ordered Mg0.5Cd0.5SiAs2 (I-4) was studied in HSE, where its average volume per atom equals 23.7 A^3/atom.
Within GGA-PBEsol, P2Pb2Se6 (P21/c) (temperature: 300) is found to have a largest principal value of the PBEsol BTE lattice thermal conductivity tensor at room temperature of 0.48 W/(m·K), an average κL at room temperature without isotope scattering (PBEsol, phonon BTE) of 0.42 W/(m·K), a relative contribution of four-phonon processes to the scattering of heat-carrying modes at room temperature, from the Boltzmann transport equation with the PBEsol functional of 17.0 %, a MFP above which phonons contribute half of κL at room temperature from the Boltzmann transport equation with PBEsol of 17.3 nm, a lattice thermal conductivity along the a axis at room temperature from the Boltzmann transport equation with the PBEsol functional of 0.41 W/(m·K) and a BTE-calculated LTC parallel to the b axis at room temperature using the PBEsol functional of 0.37 W/(m·K).
Within r²SCAN, the (118) Hf3Ru4Ta surface (P4/mmm) is found to have an E_vac − EF of 3.67 eV.
Ac3AlSe6 (Cmc21) was studied in r²SCAN+rVV10, where its r2SCAN phonon thermal conductivity in the a direction at room temperature from Boltzmann transport theory equals 1.84 W/(m·K), its component of the lattice thermal conductivity tensor along b at room temperature (DFT-r2SCAN, BTE) equals 1.53 W/(m·K), its κL along c at room temperature (r2SCAN-BTE) equals 2.04 W/(m·K), its κ-weighted median phonon MFP (r2SCAN, BTE, 300 K) equals 63.2 nm, its isotopically pure average lattice thermal conductivity at room temperature (r2SCAN, BTE) equals 1.82 W/(m·K) and its four-phonon scattering rate of heat-carrying phonons normalized to their total rate at room temperature (Boltzmann equation, r2SCAN functional) equals 4.6 %.